DFT results

We ran r²SCAN+rVV10 on an unsupported (001) nanosheet comprising 6 cationic layers of t-HfO₂ (P42/nmc) (indices for (a, b, c) = (3.6, 3.6, 5.2) Å, 1 H₂O(ads) per 25 Å² on each side) (remark: not checked against measurements; the film left that phase as it relaxed, and what it became depends on the search) and found that its slab energy in excess of the bulk crystal and free H₂O at 0 K, divided by the total area of both surfaces is 0.280 J/m² and its total energy referenced to the bulk monoclinic (P21/c) crystal and isolated H₂O molecules at T = 0 K is 201.8 meV per cation.

We ran HSE06 on r²SCAN+rVV10 geometries on a free-standing Hf₀.₅Zr₀.₅O₂ slab (parent phase: polar orthorhombic Pca21, orientation: (001), cation layers: 2) (polar axis c, Hf and Zr in alternate planes, 1×2 cell, with 1 × (O²⁻ added on the positive face and O²⁻ taken off on the negative face) per 53 Å² cell, faces named by its polarization as cut) (remark: not checked against measurements; the film left that phase as it relaxed, and what it became depends on the search) and found that its surface excess energy per unit area relative to the parent crystal, averaged over both sides is 1.077 J/m², its energy above the bulk monoclinic (P21/c) polymorph is 956.3 meV per cation and its vacuum level on the side the polarization points toward minus that on the opposite side is 0.00 eV.

We ran r²SCAN on r²SCAN+rVV10 geometries on an unsupported 8-cation-layer ZrO₂ (101) slab cleaved from the centrosymmetric orthorhombic Pbcn phase (indexed with a = 5.0 Å, b = 5.6 Å, c = 5.2 Å, no adsorbates) (remark: not checked against measurements; the Pbcn crystal isn't quite a minimum; the film left that phase as it relaxed, and what it became depends on the search) and found that its surface excess energy per unit area relative to the parent crystal, averaged over both sides is 1.093 J/m², its energy above the bulk monoclinic (P21/c) polymorph is 471.6 meV per cation and its magnitude of the vacuum-level step across the film is 0.01 eV.

When the 10-cation-layer free-standing (0001) slab of hexagonal wurtzite ZnO (P63mc) (unpassivated) is calculated with r²SCAN+rVV10 (remark: not checked against measurements; the relaxation didn't fully converge; unsure, as the film's gap is nearly or fully closed in r2SCAN+rVV10; includes the effect of the field from its faces' net charge), the surface excess energy per unit area relative to the parent crystal, averaged over both sides is 2.155 J/m² and the excess energy over wurtzite bulk (P63mc) is 243.1 meV per cation.

When the 6-cation-layer free-standing (0001) slab of hexagonal wurtzite AlN (P63mc) (2×2 cell (33 Å²), adsorbed ion pairs at 4 per cell, F⁻ on the positive face, H⁺ on the negative face) is calculated with r²SCAN+rVV10 (remark: not checked against measurements; unsure, as the film's gap is nearly or fully closed in r2SCAN+rVV10; includes the effect of the field from its faces' net charge), the slab energy in excess of the bulk crystal and free HF at 0 K, divided by the total area of both surfaces is 0.168 J/m², the ΔE vs. bulk WZ (P63mc) + free HF at 0 K is 29.2 meV per cation and the reaction energy ΔE per +/− charge pair deposited on the surfaces of the adsorbate-free slab, with HF as reactant (negative if downhill) is -3.988 eV.

We ran r²SCAN+rVV10 on a free-standing (10-11) film of 3 cation layers cut from hexagonal (P-3m1) La2O3 (indexed with a = 3.9 Å, b = 3.9 Å, c = 6.1 Å, no adsorbates) (remark: not checked against measurements; the film left that phase as it relaxed, and what it became depends on the search) and found that its surface excess energy per unit area relative to the parent crystal, averaged over both sides is 1.386 J/m², its energy relative to the bulk hexagonal (P-3m1) phase is 788.9 meV per cation and its magnitude of the vacuum-level step across the film is 0.78 eV.